First-principles data

Formula, Space group, Case, Method, Result
tetragonal Cs2F4O2Te, I4/mmm, at 4 GPa, HSE06 hybrid DFT, calculated Eg 5.33 eV
hexagonal VS (vanadium monosulfide), P63mc, spins up-up-down-down, WC, density of states within about 0.4 eV of the Fermi energy 0.826 states/eV per atom; largest local spin magnetic moment μ_spin 1.849 Bohr magnetons; E − E(FM start) -0.211 meV per V atom
infinite-layer nickelate GdNiO2, -, -, PET-OMat-S (machine-learned potential), mean atomic volume 12.2 Å³/atom
trigonal S4Se6Sn3Ti2, P3m1, -, HSE06+D3(BJ), calculated minimum direct band gap 0.502 eV